r2SCAN run on YGaF6 (Fm-3m), neutral F vacancy, 32-atom cell finished: largest displacement magnitude among host-lattice atoms = 0.277 Å
r2SCAN run on CoRhSrO6 (P312), neutral O self-interstitial (O_i), supercell of 27 atoms finished: largest displacement magnitude among host-lattice atoms = 0.760 Å
r2SCAN run on YScSb2 (P-3m1), neutral Sb interstitial, 36-atom cell finished: largest displacement magnitude among host-lattice atoms = 0.361 Å
r2SCAN run on SnGa3Zn4La2 (P-4m2), neutral B interstitial (B_i), supercell of 30 atoms finished: largest displacement magnitude among host-lattice atoms = 0.442 Å
r2SCAN run on ScCu4Al (F-43m), neutral N interstitial, 24-atom cell finished: largest displacement magnitude among host-lattice atoms = 0.394 Å
r2SCAN run on In4NAs3 (P-4m2), neutral vacant In site (Va_In) (next to 2 N), supercell of 32 atoms finished: largest displacement magnitude among host-lattice atoms = 0.410 Å
r2SCAN run on Rb2CdCl2Br2 (I4/mmm), neutral Br vacancy, 35-atom cell finished: largest displacement magnitude among host-lattice atoms = 0.227 Å
PBEsol run on Ge7S2SeTe4 (Cm), neutral Te self-interstitial (Te_i), supercell of 42 atoms finished: largest displacement magnitude among host-lattice atoms = 2.506 Å
r2SCAN run on Ag8Pd (I4/mmm), neutral Ag self-interstitial (Ag_i), supercell of 27 atoms finished: largest displacement magnitude among host-lattice atoms = 0.413 Å
r2SCAN run on Ga2IrBa (P63/mmc), neutral H interstitial (H_i), supercell of 32 atoms finished: largest displacement magnitude among host-lattice atoms = 0.282 Å
r2SCAN run on Ba2AgCu (P-1), neutral Ag vacancy, 32-atom cell finished: largest displacement magnitude among host-lattice atoms = 0.284 Å
r2SCAN run on Ni4CoFeS8 (I-4m2), neutral Co self-interstitial (Co_i), supercell of 28 atoms finished: largest displacement magnitude among host-lattice atoms = 0.281 Å
r2SCAN run on Zr3MgN (Cmcm), neutral N self-interstitial (N_i), supercell of 30 atoms finished: largest displacement magnitude among host-lattice atoms = 0.123 Å
r2SCAN+D3(BJ) run on ReMo3S6Se2 (Pmm2), neutral S antisite on the Se site (S_Se), supercell of 24 atoms (remark: doubtful: the cells may differ in a second way, such as a distortion that only some of them made, so their differences needn't come from the stated change) finished: largest displacement magnitude among host-lattice atoms = 0.211 Å
r2SCAN run on calcium sulfate (I41/a), neutral O self-interstitial (O_i), supercell of 24 atoms finished: largest displacement magnitude among host-lattice atoms = 0.404 Å
r2SCAN run on SnAl5Ca2Sr3 (P-6m2), neutral H interstitial (H_i), supercell of 33 atoms finished: largest displacement magnitude among host-lattice atoms = 0.547 Å
r2SCAN run on ordered InP0.875As0.125 (Pmmm), neutral Li interstitial (Li_i), supercell of 32 atoms finished: largest displacement magnitude among host-lattice atoms = 0.235 Å
r2SCAN run on Ir4TiLa2Ge3 (P-4m2), neutral Ir self-interstitial (Ir_i), supercell of 30 atoms finished: largest displacement magnitude among host-lattice atoms = 1.199 Å
r2SCAN run on Ca2AsI (R-3m), neutral I self-interstitial (I_i), supercell of 28 atoms finished: largest displacement magnitude among host-lattice atoms = 0.727 Å
r2SCAN run on RhNa2F6 (P-31m), neutral Na self-interstitial (Na_i), supercell of 27 atoms finished: largest displacement magnitude among host-lattice atoms = 1.881 Å
r2SCAN run on Ti2Rh (Cmcm), neutral Rh vacancy, 36-atom cell finished: largest displacement magnitude among host-lattice atoms = 0.174 Å
r2SCAN run on Cr2Ba3S6 (R-3c), neutral Ba self-interstitial (Ba_i), supercell of 44 atoms (remark: not the ground state) finished: largest displacement magnitude among host-lattice atoms = 0.950 Å
r2SCAN run on Ca3Sn (P63/mmc), neutral Sn interstitial, 24-atom cell finished: largest displacement magnitude among host-lattice atoms = 1.058 Å
HSE06 run on NbNaS6 (Cc), neutral He interstitial (He_i), supercell of 32 atoms finished: largest displacement magnitude among host-lattice atoms = 0.142 Å
r2SCAN run on Ti3ZrHfN5 (R3m), neutral H interstitial (H_i), supercell of 40 atoms finished: largest displacement magnitude among host-lattice atoms = 0.128 Å
r2SCAN run on AlMo14W (P4/mmm), neutral O interstitial (O_i), supercell of 32 atoms finished: largest displacement magnitude among host-lattice atoms = 0.345 Å
r2SCAN run on AgRbI2 (I-4m2), neutral Ag self-interstitial (Ag_i), supercell of 36 atoms finished: largest displacement magnitude among host-lattice atoms = 0.302 Å
r2SCAN+D3(BJ) run on tungstenite (tungsten disulfide) (P63/mmc), neutral Ar interstitial (Ar_i), supercell of 24 atoms finished: largest displacement magnitude among host-lattice atoms = 0.366 Å
r2SCAN run on GaLaCaSi (Amm2), neutral He interstitial (He_i), supercell of 28 atoms finished: largest displacement magnitude among host-lattice atoms = 0.051 Å
r2SCAN run on CrMgCs2H6 (P-3m1), neutral Cs self-interstitial (Cs_i), supercell of 30 atoms finished: largest displacement magnitude among host-lattice atoms = 1.384 Å
r2SCAN run on Mg3IrZn8 (Cm), neutral C interstitial, 36-atom cell finished: largest displacement magnitude among host-lattice atoms = 0.553 Å
r2SCAN run on Zn2Ni6C (P4/mmm), neutral O interstitial (O_i), supercell of 36 atoms finished: largest displacement magnitude among host-lattice atoms = 0.307 Å